Calculated properties

According to PBEsol+D3, a neutral Li interstitial (Li_i) in BaSrGa4O8 (P-31m) (42-atom cell, from the pure elements) (remark: doubtful: it includes the strain energy of another functional's geometry) has a defect formation energy of -0.04 eV.
At the PBEsol level, the (11-20) surface of Pd2Cu7 (P-31m) (6.8 Å film) shows a surface energy of 1.84 J/m2.
According to HSE06, a neutral Cu-on-Al antisite in Zr3PdCu2Al3 (P31m) (27-atom cell, from the pure elements) (remark: doubtful: it includes the strain energy of another functional's geometry) has a defect formation energy of 1.48 eV.
According to mBEEF, Mg6ZnGa (C2/m) has a density of states within about 0.4 eV of the Fermi level of 0.375 states/eV per atom.
At the HSE12s level, the (100) surface of Ti5In2Sb (I4/mmm) (6.2 Å film) shows a calculated band gap of 0.00 eV.
At the SevenNet-l3i5+D3(BJ) (machine-learned potential) level, the (100) surface of K2Sn3Te5 (C2/m) (6.8 Å film) shows a surface energy of 0.28 J/m2.
According to r2SCAN, a neutral Au-on-Ca antisite (Au_Ca) in CaAuAl (Pnma) (24-atom cell) has a density of states within about 0.4 eV of the Fermi level of 0.387 states/eV per atom.
According to HSE06, Ge substituting for Pt in L12 CrPt3 (Pm-3m) (16.7% Ge) (remark: doubtful: the cells may be in different spin or electronic states, so their differences needn't come from the stated change) has a density of states within about 0.4 eV of the Fermi level of 0.411 states/eV per atom, a spin polarisation near the Fermi level of 15.75 %, a net spin moment of the cell of 8.006 μB and a largest spin moment on one atom of 3.647 μB.
According to HSE06, Pb substituting for Mg in Mg2AuZn3 (R-3m) (12.5% Pb) (remark: doubtful) has a density of states within about 0.4 eV of the Fermi level of 0.258 states/eV per atom.
At the HSE06 level, Rh on the Ru site (Rh_Ru) in Mg2RuH4 (Cmcm) (1 in 8) shows a calculated widest gap near the Fermi level of 1.441 eV and a calculated gap between filled and empty levels of 0.000 eV.
At the r2SCAN level, BaIrPdIn2 (P4/nmm) shows a lattice constant a of 4.753 Å, a lattice constant c of 10.68 Å, a density of 9.158 g/cm³, a mean distance to the nearest neighbour of 2.867 Å and a shortest distance between two atoms of 2.684 Å.
At the HSE06 level, a neutral Au interstitial (Au_i) in Sr3Pd8Au (C2/m) (36-atom cell, from the pure elements) (remark: doubtful: it includes the strain energy of another functional's geometry) shows a defect formation energy of 1.42 eV.
At the PBEsol level, Br on the Cl site (Br_Cl) in Na3InCl6 (R-3) (1 in 18) shows a substitution energy of 0.34 eV.
At the HSE06+D3(BJ) level, Cd2HgO3 (Cc) shows a calculated band gap of 1.30 eV.
According to HSE06, YAuSi (P63mc) has a density of states within about 0.4 eV of the Fermi level of 0.334 states/eV per atom.
At the r2SCAN level, AuNiSb (F-43m) shows a density of states within about 0.2 eV of the Fermi level of 0.514 states/eV per atom and a mean Fermi velocity of 7.862 10⁵ m/s.